Ba$_3$In$_4$Sn$_4$ (Immm) by r2SCAN (remark: elastically unstable) → elastic constant (C44) -10.5 GPa, elastic constant (C55) 10.3 GPa, elastic constant (C66) 17.2 GPa
CrTeS$_4$ (P2/m) by r2SCAN+rVV10 → elastic constant (C46) -5.0 GPa